Computed values

DFT-PBEsol run on Cr2SrRb2O8 (space group R-3m, No. 166) finished: mean atomic volume = 15.7 Å³/atom
DFT-HSE06 run on CaHgO2 (space group R-3m), (11-20) surface, 7.1 Å film finished: calculated energy gap = 3.96 eV
PBEsol+DMFT run on NbTaSc2Ge2 (space group P-4m2, No. 115), (001) face, 7.4 Å thick film finished: largest persistent d-electron local moment in the paramagnet = 0.101 Bohr magnetons, largest unscreened (instantaneous) d-shell local moment = 1.701 Bohr magnetons, m*/m_band = 1.022
DFT-HSE06 run on AlRe8Ti3 (space group P3m1, No. 156) (remark: doubtful: it includes the strain energy of another functional's geometry) finished: heat of formation = -0.23 eV/atom
DFT (LDA) run on InPtF6 (space group P-1, No. 2), neutral H(i) center, 32 atoms per supercell finished: near-Fermi-level density of states (DOS, window half-width ≈ 0.4 eV) = 0.265 states/eV per atom
r2SCAN+SOC run on AuScCaSe3 (space group P2_1/m, No. 11) finished: calculated electronic gap between occupied and empty levels = 0.000 eV
vdW-DF3-opt2 run on Ti3In (space group I4/mmm), (100) surface, 6.0 Å film (remark: doubtful: it includes the strain energy of another functional's geometry) finished: surface energy σ = 1.93 J/m²
rev-vdW-DF2 run on PdCrP, thin film exposing the (10-10) face, approximately 11 Å thick finished: near-Fermi-level density of states (DOS, window half-width ≈ 0.2 eV) = 0.440 states/eV per atom, spin polarization near the Fermi level = 51.25 %, maximum site-projected spin moment = 3.343 Bohr magnetons
DFT-PBEsol run on In4Rh5Mn (space group P4/mmm, No. 123) finished: unit-cell parameter a = 3.155 Å, lattice parameter c = 15.75 Å, density ρ = 10.90 g/cm^3, mean distance to the closest neighbouring atom = 2.715 Å, minimum distance between any two atoms = 2.654 Å
MS-B86bl run on ZrGe2 (space group P6_222, No. 180) (remark: doubtful: it includes the strain energy of another functional's geometry) finished: heat of formation = -0.61 eV/atom
DFT-PBEsol run on ZnHg2MgS4 (space group R3m, No. 160) finished: mean atomic volume = 23.0 Å³/atom
DFT-r2SCAN run on LaKSiSe4 (space group P2_1, No. 4), neutral Se(Si) center, 28-atom simulation cell, with respect to the elemental phases finished: E_form = 3.51 eV
vdW-DF run on Lu2Ir2O7 (space group Fd-3m), P substituting for O (next to 4 Lu), 1 in 28 finished: near-Fermi-level density of states (DOS, window half-width ≈ 0.4 eV) = 0.449 states/eV per atom
DFT (LDA) run on CuNi2W (space group P4/mmm, No. 123) finished: mean atomic volume = 11.6 Å³/atom
DFT-PBEsol run on Zr10Ga3Bi3 (space group P-62m), neutral Bi-on-Zr antisite (next to 3 Bi, 2 Ga and 10 Zr), 32-atom cell, from the pure elements finished: E_form = 1.89 eV
SevenNet-l3i5 (machine-learned potential) run on PtCoFe2La2B4 (space group C222, No. 21) finished: bulk modulus B_0 = 109 GPa
DFT-HSE06 run on CaAu5 (space group P6/mmm) (remark: doubtful) finished: near-Fermi-level density of states (DOS, window half-width ≈ 0.4 eV) = 0.319 states/eV per atom
HISS run on CuGd3O6 (space group P-1, No. 2) finished: maximum site-projected spin moment = 6.926 Bohr magnetons
WC run on In2Ba2O5 (space group C2/c, No. 15), Pb(In) center, on 1 of 8 sublattice sites (remark: doubtful: it includes the strain energy of another functional's geometry) finished: substitution energy E_sub = 1.67 eV
DFT-PBEsol run on ZnCu2Sr2O2S2 (space group I4/mmm, No. 139) finished: mean atomic volume = 15.3 Å³/atom
DFT-PBEsol run on Cu4Zr3Sc (space group P4/mmm, No. 123), (110) face, 11.3 Å thick film finished: surface energy σ = 1.69 J/m²
v2-sregTM run on AlB2-type ZrB2, Gd(Zr) center, on 1 of 8 sublattice sites finished: near-Fermi-level density of states (DOS, window half-width ≈ 0.4 eV) = 0.109 states/eV per atom, spin polarization near the Fermi level = -2.65 %, M_tot per cell = 7.032 Bohr magnetons, maximum site-projected spin moment = 6.793 Bohr magnetons
DFT-PBEsol run on Be2SrK2F8 (space group R-3m, No. 166), Ga(Be) center, on 1 of 8 sublattice sites finished: M_tot per cell = 1 Bohr magnetons
DFT-PBEsol run on Ti4Mo (space group P21/m), (010) surface, 8.7 Å film finished: near-Fermi-level density of states (DOS, window half-width ≈ 0.2 eV) = 1.748 states/eV per atom